Simulation summary

compound & system & method & remark & ΔE$_{sol}$(La) (hex. La$_2$O$_3$ in, monoclinic HfO$_2$ out) [eV per La] \\
\hline
vacuum-separated HfO$_2$ (100) slab containing 6 cation planes and constructed from the non-centrosymmetric orthorhombic structure (space group Pca2_1) & polar axis c, 1×2 cell, bare, doped with 2 La for Hf and 1 O vacancy per 51 Å² cell, dopants in the middle layers & one-shot HSE06 on r2SCAN+rVV10 orbitals and geometries & not checked against measurements; the doped film is only metastable & 0.861 \\